Relaxed structures from a DFT study of the aqueous cleavage of the Si-O bond of Si(CH3)2(OH)-OSi(OH)3 (a cluster model of a low-k organosilicate) by HF with H3O⁺; 3 further explicit waters, its parts already together

They can include metastable forms and fragments. Learned potentials proposed many of the starting structures.

The reactants' complex (2 C, 1 F, 20 H, 9 O and 2 Si atoms, charge +1, singlet), relaxed in B3LYP-D4 in a continuum of water:
34
pbc="F F F"
C 0.771 -3.318 0.288
Si 0.913 -1.607 -0.395
C 2.106 -1.395 -1.787
O -0.574 -1.087 -0.967
O 1.354 -0.585 0.84
Si 0.824 0.517 1.893
O 0.134 1.792 1.124
O -0.419 -0.044 2.812
O 2.13 0.92 2.783
F -2.7 2.208 -1.741
O -2.466 -0.816 1.031
O -2.48 1.777 0.599
O -0.676 1.058 -2.416
O 1.261 2.432 -1.259
H 1.734 -3.646 0.713
H 0.482 -4.031 -0.502
H 0.011 -3.358 1.085
H 3.123 -1.672 -1.465
H 2.126 -0.347 -2.126
H 1.83 -2.033 -2.642
H -1.334 -1.091 -0.336
H 0.572 2.105 0.291
H -0.224 -0.666 3.53
H 2.047 1.603 3.466
H -1.569 1.566 -2.167
H -1.908 -0.765 1.837
H -2.659 0.796 0.736
H -3.217 -1.392 1.243
H -2.605 1.99 -0.457
H -1.504 1.876 0.815
H 0.083 1.613 -2.058
H -0.663 0.194 -1.876
H 1.356 3.369 -1.497
H 2.14 2.038 -1.392

The products' complex (2 C, 1 F, 20 H, 9 O and 2 Si atoms, charge +1, singlet), relaxed in B3LYP-D4 in a continuum of water:
34
pbc="F F F"
C -1.816 -1.853 -2.539
Si -0.168 -2.081 -1.747
C 1.291 -1.433 -2.672
O -0.241 -1.451 -0.215
O 1.132 1.77 -0.98
Si 1.729 1.59 0.521
O 1.645 -0.002 0.942
O 0.974 2.496 1.65
O 3.276 2.098 0.364
F 0.06 -3.689 -1.546
O -2.054 0.144 0.636
O -1.614 1.871 -1.262
O -1.049 1.04 2.826
O 0.968 -0.669 3.482
H -2.619 -2.258 -1.901
H -1.857 -2.36 -3.516
H -2.011 -0.78 -2.698
H 1.163 -0.359 -2.877
H 2.218 -1.566 -2.092
H 1.401 -1.959 -3.634
H 0.555 -0.992 0.176
H 1.509 -0.244 1.893
H 0.192 2.11 2.107
H 3.875 2.002 1.119
H 0.156 1.799 -1.11
H -1.704 0.508 1.528
H -1.386 -0.567 0.325
H -1.972 0.88 -0.056
H -1.987 2.766 -1.199
H -1.936 1.513 -2.107
H -0.438 0.367 3.218
H -1.646 1.33 3.533
H 0.803 -1.617 3.615
H 1.548 -0.404 4.214

An intermediate (2 C, 1 F, 20 H, 9 O and 2 Si atoms, charge +1, singlet), relaxed in B3LYP-D4 in a continuum of water:
34
pbc="F F F"
C 2.844 -0.725 -0.075
Si 1.318 -1.486 -0.853
C 1.007 -1.421 -2.699
O 0.07 -2.158 0.136
O 0.378 0.165 -0.529
Si -0.469 1.283 -1.318
O -0.447 2.731 -0.57
O 0.007 1.665 -2.837
O -2.013 0.657 -1.37
F 2.028 -3.093 -0.897
O -2.194 -0.37 2.683
O 0.237 0.414 1.986
O -2.281 -1.374 0.236
O 0.321 3.01 2.104
H 3.01 0.296 -0.452
H 3.746 -1.327 -0.258
H 2.707 -0.647 1.016
H -0.067 -1.313 -2.922
H 1.365 -2.331 -3.201
H 1.528 -0.56 -3.146
H -1.28 -1.74 0.185
H -0.202 2.832 0.375
H -0.107 1.011 -3.542
H -2.739 1.164 -1.765
H -0.296 3.451 2.711
H -0.674 0.122 2.296
H -2.253 -1.019 3.404
H -2.81 0.344 2.919
H 0.29 0.286 0.944
H 0.307 1.409 2.153
H -2.311 -0.586 -0.396
H -2.379 -1.005 1.163
H 0.172 -3.114 0.264
H 1.184 3.431 2.254

The reactants' complex (2 C, 1 F, 20 H, 9 O and 2 Si atoms, charge +1, singlet), relaxed in B3LYP-D4 in a continuum of water:
34
pbc="F F F"
C 2.829 -1.057 -0.844
Si 1.457 -1.117 0.39
C 1.692 -2.298 1.79
O 0.037 -1.588 -0.374
O 1.234 0.409 0.981
Si 0.23 1.588 1.444
O -0.445 2.283 0.106
O 1.159 2.633 2.286
O -0.993 1.092 2.395
F -1.86 -2.686 0.649
O -0.876 -0.101 -2.415
O -2.556 1.126 -0.882
O -3.052 -0.319 1.184
O 0.859 2.003 -2.239
H 3.754 -0.685 -0.375
H 3.029 -2.06 -1.255
H 2.573 -0.386 -1.68
H 1.825 -3.327 1.418
H 2.585 -2.025 2.374
H 0.821 -2.283 2.465
H -1.825 1.696 -0.467
H 0.099 2.29 -0.726
H 0.751 3.431 2.654
H -1.745 0.581 2.013
H -0.271 -1.095 -1.182
H 1.799 1.769 -2.173
H -1.055 -0.466 -3.295
H -0.215 0.627 -2.528
H -2.86 0.507 -0.126
H -2.043 0.565 -1.561
H -2.762 -1.25 1.056
H -3.943 -0.35 1.566
H -1.051 -2.248 0.222
H 0.821 2.74 -2.871
